Calculated properties

r2SCAN+rVV10 gives MgCdZn2Te4 in I-42m an elongation of the equilibrium crystal shape of 1, an ECS flatness of 1.02, an area fraction of the dominant facet family in the Wulff shape of 63 %, a Wulff-shape surface energy Σγ_hkl A_hkl/ΣA_hkl of 0.42 J/m², a formation energy of a 5 nm nanoparticle of -0.530 eV per atom and a sphericity of the Wulff shape of 0.91. HSE06 with spin-orbit coupling where it matters, over all directions gives Cd2MgO3 in P-3m1, no. 164 a conduction-band effective mass of 0.23 m0.